1. C<sub>10</sub>H<sub>15</sub>Br<sub>2</sub>Cl<sub>3</sub>O (P2<sub>1</sub>): r2SCAN+rVV10 second-order elastic constant C<sub>11</sub> 15.3 GPa, second-order elastic constant C<sub>12</sub> 6.5 GPa, second-order elastic constant C<sub>13</sub> 12.7 GPa, second-order elastic constant C<sub>22</sub> 21.2 GPa, second-order elastic constant C<sub>23</sub> 5.8 GPa, second-order elastic constant C<sub>33</sub> 25.3 GPa
2. ScRhAl (Imma): DFT-r2SCAN second-order elastic constant C<sub>11</sub> 215 GPa, second-order elastic constant C<sub>12</sub> 48.6 GPa, second-order elastic constant C<sub>13</sub> 126 GPa, second-order elastic constant C<sub>22</sub> 301 GPa, second-order elastic constant C<sub>23</sub> 91.9 GPa, second-order elastic constant C<sub>33</sub> 221 GPa
3. La<sub>3</sub>Au<sub>4</sub>Si<sub>2</sub> (C2/m): DFT-r2SCAN second-order elastic constant C<sub>46</sub> -4.4 GPa
4. Ca2Co5Si4 (Fmmm): DFT-r2SCAN second-order elastic constant C<sub>11</sub> 235 GPa, second-order elastic constant C<sub>12</sub> 51.5 GPa, second-order elastic constant C<sub>13</sub> 86.3 GPa, second-order elastic constant C<sub>22</sub> 166 GPa, second-order elastic constant C<sub>23</sub> 98.1 GPa, second-order elastic constant C<sub>33</sub> 226 GPa
5. InAsS3 (Cmc21): r2SCAN+rVV10 (remark: elastically unstable) second-order elastic constant C<sub>44</sub> -6.7 GPa, second-order elastic constant C<sub>55</sub> 34.7 GPa, second-order elastic constant C<sub>66</sub> 16.6 GPa
6. SrIr<sub>2</sub>Al<sub>3</sub> (Cmcm): DFT-r2SCAN second-order elastic constant C<sub>44</sub> 75.2 GPa, second-order elastic constant C<sub>55</sub> 48.5 GPa, second-order elastic constant C<sub>66</sub> 39.7 GPa
7. perovskite NaCoF<sub>3</sub>: r2SCAN+U second-order elastic constant C<sub>11</sub> 139 GPa, second-order elastic constant C<sub>12</sub> 49.0 GPa, second-order elastic constant C<sub>13</sub> 65.0 GPa, second-order elastic constant C<sub>22</sub> 129 GPa, second-order elastic constant C<sub>23</sub> 43.1 GPa, second-order elastic constant C<sub>33</sub> 111 GPa
8. TmAlSi (Cmcm): DFT-r2SCAN second-order elastic constant C<sub>44</sub> 64.6 GPa, second-order elastic constant C<sub>55</sub> 56.7 GPa, second-order elastic constant C<sub>66</sub> 97.8 GPa